DFT results

compound, space group, case, theory, "nearest-neighbour Rh–As distance, charge state -1 [Å]", off-centre displacement of the Rh atom at charge -1 [Å], "nearest-neighbour Rh–As distance, charge state -2 [Å]", off-centre displacement of the Rh atom at charge -2 [Å]
luzonite Ga3AlAs4, P-43m, "Rh on Al's site, an ordered alloy", DD-RSH-CAM, 2.44, 0.01, 2.40, 0.24